[PBEsol] W (space group Im-3m), +0.75% uniaxial strain along [110]: electron-phonon resistivity at 300 K = 5 μΩ cm [measured: unstrained W (Im-3m): resistivity 5.65 μΩ cm (bulk)]
[r2SCAN] cubic ScNiCuZn (space group F-43m): electron-phonon resistivity at 300 K = 22 μΩ cm
[r2SCAN] RuIr3 (space group Pmmm): electron-phonon resistivity at 300 K = 6 μΩ cm
[r2SCAN] LaRuAsO (space group P4/nmm): electron-phonon resistivity at 300 K = 29 μΩ cm
[r2SCAN] cubic Pd3Rh (space group Pm-3m): electron-phonon resistivity at 300 K = 9 μΩ cm
[PBEsol] trigonal Ca2CuZn6 (space group P-3m1): electron-phonon resistivity at 300 K = 24 μΩ cm
[PBEsol] TaAu (space group P4/mmm), 3 + 3 superlattice: electron-phonon resistivity at 300 K = 25 μΩ cm
[PBEsol] MgSc2Ir (space group P4/mmm), on the lattice of MgSc2Ni (remark: doubtful): electron-phonon resistivity at 300 K = 51 μΩ cm
[PBEsol] tetragonal TaW5Ti2 (space group I4/mmm): electron-phonon resistivity at 300 K = 11 μΩ cm
[PBEsol] cubic Sr2AuCu (space group Fm-3m): electron-phonon resistivity at 300 K = 16 μΩ cm
[r2SCAN] Ti6Ga2As (space group P-62m): electron-phonon resistivity at 300 K = 48 μΩ cm
[PBEsol] trigonal HfNb3Ti2N6 (space group P3m1): electron-phonon resistivity at 300 K = 62 μΩ cm
[r2SCAN] cubic WZn7 (space group Fm-3m): electron-phonon resistivity at 300 K = 13 μΩ cm
[PBEsol] orthorhombic HfTaB2 (space group Amm2): electron-phonon resistivity at 300 K = 12 μΩ cm
[PBEsol] orthorhombic ZrV2C (space group Cmcm): electron-phonon resistivity at 300 K = 34 μΩ cm
[PBEsol] hexagonal Hf4ZnInN2 (space group P-6m2): electron-phonon resistivity at 300 K = 46 μΩ cm
[r2SCAN] rhombohedral CaPtAl2 (space group R3m), at the lattice parameters of BaPtAl2: electron-phonon resistivity at 300 K = 25 μΩ cm
[PBEsol] tetragonal MgVRu2 (space group P4/mmm): electron-phonon resistivity at 300 K = 19 μΩ cm
[r2SCAN] tetragonal Zr2CuSb3 (space group P-4m2): electron-phonon resistivity at 300 K = 40 μΩ cm
[PBEsol] Ta2HfW5 (space group Pmm2): electron-phonon resistivity at 300 K = 62 μΩ cm
[r2SCAN] tetragonal TaHfMoRh (space group P4mm): electron-phonon resistivity at 300 K = 18 μΩ cm
[r2SCAN] hexagonal MoPdGa (space group P-6m2): electron-phonon resistivity at 300 K = 54 μΩ cm
[r2SCAN] orthorhombic Ti2W2C3 (space group Imm2): electron-phonon resistivity at 300 K = 43 μΩ cm
[r2SCAN] rhombohedral LaAgNiZn (space group R3m): electron-phonon resistivity at 300 K = 26 μΩ cm
[PBEsol] LaSc2InN (space group P4/mmm): electron-phonon resistivity at 300 K = 37 μΩ cm
[r2SCAN] AgScZr2 (space group Pmm2) (remark: doubtful): electron-phonon resistivity at 300 K = 101 μΩ cm
[r2SCAN] cubic TiRuRhMg (space group F-43m): electron-phonon resistivity at 300 K = 11 μΩ cm
[PBEsol] orthorhombic Ag2CuIn (space group Imm2): electron-phonon resistivity at 300 K = 6 μΩ cm
[PBEsol] orthorhombic ZrTaGa (space group Imma): electron-phonon resistivity at 300 K = 49 μΩ cm
[r2SCAN] orthorhombic WRuIr2 (space group Amm2): electron-phonon resistivity at 300 K = 12 μΩ cm
[r2SCAN] rhombohedral BaCuGa2 (space group R-3m): electron-phonon resistivity at 300 K = 32 μΩ cm
[r2SCAN] MoRuAl (space group I4mm): electron-phonon resistivity at 300 K = 15 μΩ cm